Computed values

HSE06 gives neutral antisite vanadium on the titanium sublattice in VTiTaO6 (#102) (36-atom cell) (remark: doubtful: the result may owe much to the strain of another method's geometry) a calculated widest gap near the Fermi level of 1.364 eV and a calculated gap between filled and empty levels of 1.364 eV.
SOGGA predicts that BaSrLi2Bi2Te6 (#6) has a hole mass (harmonic mean over directions) of 0.590 m_e and an energy of mixing from BaLiBiTe3 and SrLiBiTe3 in the P21/m structure of 2.175 meV/atom.
PET-MAD-S 1.6 (machine-learned potential) predicts that a neutral vacancy on the tantalum sublattice (site 2 of 3) in Ta4NbV3C8 (#25) (32-atom cell, from the pure elements) has a formation energy of 4.49 eV.
PBEsol gives CsTl3Cd2Ti2O8 (#81) an onset of strong absorption (10 per μm) of 2.724 eV, a reflectance at 589 nm of 19.73 %, a refractive index at 589 nm of 2.598, an extinction coefficient at 589 nm of 0.000, a refractive index at 193 nm of 2.010 and an extinction coefficient at 193 nm of 1.488.
HSE06 predicts that Hf4O (#43) has a density of states within about 0.2 eV of the Fermi level of 0.344 states/eV per atom.
r²SCAN+D3(BJ)-ATM+SOC predicts that In2PSb (100) (#5) (17.5 Å film) has an electron affinity of 4.07 eV.
SevenNet-l3i5 (machine-learned potential) predicts that zinc at the nickel position in CoPt9Ni2 (#123) (1 in 8) has a substitution energy of -1.28 eV.
HSE06 predicts that MgSc5Cu4Ni2 (Cm) has a formation energy of -0.31 eV per atom.
r²SCAN+SOC predicts that vanadium at the molybdenum position in A15 Mo3Ge (1 in 24) (remark: doubtful: it includes the strain energy of another functional's geometry) has a substitution energy of -0.65 eV.
mBEEF predicts that the (100) surface of Zr2Ag3 (P4/nmm) (7.0 Å film) has a work function of 3.61 eV.
r²SCAN+D3(BJ) predicts that NbSn2S6 (C2/m) has a mean spacing of the layers of 5.827 Å.
HSE06 gives ScIn2GaAl3N7 (#8) a calculated band gap of 2.75 eV.
PBEsol gives CuMnSnSe4 (#74) a lattice constant a of 7.447 Å, a lattice constant b of 7.562 Å and a lattice constant c of 10.62 Å.
r2SCAN gives a neutral vacancy on the aluminum sublattice (14-fold site) in RuRh2Al3 (#123) (24-atom cell, from the pure elements) (remark: doubtful) a formation energy of 4.30 eV.
HSE06 gives lead at the iron position in KFeO2 (#122) (1 in 8) a lattice constant a of 5.647 Å, a lattice constant c of 8.348 Å, a mean distance from the doped site to its 4 nearest neighbours of 2.186 Å and a change in volume per atom of 4.469 %.
r2SCAN gives MnFe4PtNi4 (110) (#99) (7.2 Å film) a work function of 4.58 eV.
HSE06 predicts that Y2TeS (11-20) (#160) (7.9 Å film) has a calculated band gap of 0.00 eV.
r2SCAN predicts that a neutral vacancy on the lanthanum sublattice in La2Au3ZnGa4 (#115) (30-atom cell) has a mean outward shift of the defect site's first shell of neighbours of -0.015 Å and a largest shift of a host atom of 0.061 Å.
r²SCAN+rVV10 predicts that a neutral vacancy on the copper sublattice in CuCoNiO4 (#74) (28-atom cell) (remark: doubtful: the cells may be in different spin or electronic states, so their differences needn't come from the stated change) has a calculated gap between filled and empty levels of 0.000 eV.
LDA gives a neutral hydrogen interstitial defect in In8P5As2Sb (#38) (32-atom cell) a calculated gap between filled and empty levels of 0.000 eV.
BEEF-vdW predicts that ZrTi3V6Ir2 (#160) has a formation energy of -0.38 eV per atom.
WC gives YZn3N3 (#194) (remark: doubtful: it includes the strain energy of another functional's geometry) a formation energy of -0.55 eV per atom.
MACE-MPA-0 (machine-learned potential) gives the neutral titanium self-interstitial in TiPt5P (#123) (28-atom cell, from the pure elements) a formation energy of 1.20 eV.
r2SCAN predicts that phosphorus at the mercury position in stannite-type Cu2HgSnS4 (1 in 4) has a lattice constant a of 5.579 Å, a lattice constant c of 10.92 Å, a mean distance from the doped site to its 4 nearest neighbours of 2.437 Å and a change in volume per atom of -0.639 %.
LDA predicts that RuPtRh4Co2Al8 (#10) has a density of states within about 0.4 eV of the Fermi level of 0.387 states/eV per atom.
PET-OMat-S (machine-learned potential) predicts that Co3Ni2Cu2 (#160) has a formation energy of 0.04 eV per atom.
PBEsol gives a neutral Ge-on-Si antisite (site 5 of 14) in GeSi7 (P1) (32-atom cell) a mean outward shift of the defect site's first shell of neighbours of 0.037 Å and a largest shift of a host atom of 0.040 Å.
r2SCAN predicts that FePd8 (110) (#139) (11.6 Å film) has a density of states within about 0.2 eV of the Fermi level of 0.859 states/eV per atom, a spin polarisation near the Fermi level of -40.74 % and a largest spin moment on one atom of 3.633 μB.
r2SCAN gives Zr2Mo3WO16 (#1) (remark: doubtful) a hole mass (harmonic mean over directions) of 2.270 m_e.
SG4 predicts that the (001) surface of Ca3Ir4Sn4 (I-43m) (8.0 Å film) (remark: doubtful: it includes the strain energy of another functional's geometry) has a surface energy of 1.46 J/m².
HSE06+D3(BJ) predicts that TiPSe4 (#10) has a calculated band gap of 0.00 eV.
LDA predicts that Ti3Cr3CN5 (#156) (remark: not the ground state) has a density of states within about 0.4 eV of the Fermi level of 0.657 states/eV per atom, a spin polarisation near the Fermi level of 35.75 % and a largest spin moment on one atom of 2.397 μB.